Calculated properties

Compound & Symmetry & System & Theory & Remark & Result \\
\hline
additional rhodium atom in the amorphous GeSe matrix & - & in charge state +3, E$_F$ = (E$_{VBM}$ + E$_{CBM}$)/2, averaged over the most favourable site per cell & r2SCAN+rVV10 on r2SCAN geometries & not checked against measurements; a learned potential made the glass & formation energy in the Rh-rich limit (bulk Rh reference) -0.11 eV; solution energy relative to a free Rh atom -5.90 eV \\
Pd$_2$Si & P$\bar{6}$2m & Mn-for-Si substitution ($\mathrm{Mn_{Si}}$), energetically preferred site among the inequivalent ones & optB86b-vdW on r2SCAN geometries & not checked against measurements & dissolution energy of Mn with elemental bulk Mn and Si as reference states 1.63 eV \\
organosilicate glass (SiCOH) with CH3/Si = 1 (Si$_{22}$C$_{22}$O$_{33}$H$_{66}$ model) & - & one Cl2 molecule, lowest-energy solute site in one amorphous cell, centred 2.24 Å from the nearest atom of the solute-free host, minimum solute–host separation r(Cl–O) = 2.68 Å & rev-vdW-DF2 on r2SCAN+rVV10 geometries & not checked against measurements; the glass is a bond-switching model; for the intact gas, which may also react with the glass & dissolution energy (referenced to the free gas, negative if favorable) -0.32 eV \\
an extra Zn atom in borophosphosilicate glass with three B and two P to 14 Si & - & charge +1, Fermi level at mid-gap, mean over cells' lowest sites & HSE06 on r2SCAN geometries & not checked against measurements; the glass is a bond-switching model & solution energy relative to a free Zn atom -0.10 eV \\
Re & P6$_3$/mmc & Pt at a substitutional site ($\mathrm{Pt_{Re}}$) & optB86b-vdW on r2SCAN geometries & not checked against measurements & Pt defect formation energy (reference: elemental bulk Pt) -0.64 eV \\
RhSi & Pnma & Nb-for-Si substitution ($\mathrm{Nb_{Si}}$), Δμ$_i$ ≤ 0 and vacancy E$_f$ ≥ 0 as the only bounds on the rich limits, no limits from other compounds & PBEsol on r2SCAN geometries & not checked against measurements & solution energy of Nb under Rh-rich conditions, relative to bulk Nb 0.90 eV; solution energy of Nb under Si-rich conditions, relative to bulk Nb 2.67 eV \\
HfN & Fm$\bar{3}$m & He at an interstitial site ($\mathrm{He_{i}}$), most favorable site, He coordination: 4 N + 4 Hf, reference state: He(g) & PBEsol on rescaled r2SCAN geometries & not checked against measurements & solution energy without ZPE correction 4.29 eV; energy of solution corrected for zero-point vibrations using r2SCAN frequencies 4.43 eV \\
interstitially incorporated Ru in H-containing amorphous SiBCN (8% H) & - & in charge state -1, E$_F$ = (E$_{VBM}$ + E$_{CBM}$)/2, averaged over the most favourable site per cell & HSE06 on r2SCAN geometries & not checked against measurements; the glass is a bond-switching model; charge or spin leaves the guest in some cells; the guest binds to a flaw of the glass in some cells; the glass settled further in some cells & solution energy relative to a free Ru atom -3.36 eV \\
additional silver atom in the amorphous W$_{64}$B$_{20}$N$_{16}$ matrix & - & largest interstitial voids as initial sites, relaxed, arithmetic mean over sites & RPBE on r2SCAN geometries & not checked against measurements; a learned potential made the glass; the glass settled further at some sites & formation energy in the Ag-rich limit (bulk Ag reference) 1.98 eV \\
Ti5Si3 & P63/mcm & C trapped at a vacancy of Si, C next to 6 Ti, including the vacancy's formation, C taken from CH4 with release of H2, removed Si referred to the pure element & r²SCAN & not checked against measurements & solution energy without ZPE correction 3.13 eV; heat of solution with zero-point correction 2.56 eV \\
Ta2N & P-31m & Rh on Ta's site, rich limits set by the pure elements or spontaneous vacancies, ignoring other compounds & optB86b-vdW on r2SCAN geometries & not checked against measurements & solution energy of Rh under Ta-rich conditions, relative to bulk Rh 2.12 eV; solution energy of Rh under N-rich conditions, relative to bulk Rh 0.57 eV \\
an extra Au atom in amorphous InGaZnO4 & - & charge +2, Fermi level at mid-gap, mean over cells' lowest sites & HSE06 on r2SCAN geometries & not checked against measurements; a learned potential made the glass; charge or spin leaves the guest in some cells; an electronic state is unsure & solution energy relative to a free Au atom -1.82 eV \\